At the r²SCAN level, a vanadium-for-Si substitution in α-quartz SiO₂ (P3₂21, no. 154) (charge-state-specific ground-state geometry) (remark: not checked against measurements) shows an E(−1/0) - E_VBM of 4.35 eV, a rate of change with pressure of E_T − E_V for the (0/-1) level of 28 meV/GPa and a d[E_C − ε(0/-1)]/dP of 65 meV/GPa.
According to r²SCAN on r²SCAN+rVV10 geometries, a Ru atom (in O3Ru; bonded to 3 O, and to Ge of the surface) of reacted RuO4 (split into O3Ru (on Ge and Si) and O (on Si)) on H-terminated Si₀.₅Ge₀.₅(100)-(2×1) (one H per dimer atom) (at a coverage of 0.82/nm²) (remark: one random arrangement of the alloy; other products may be lower) has a Ru Bader charge (ground state) of 1.42 e.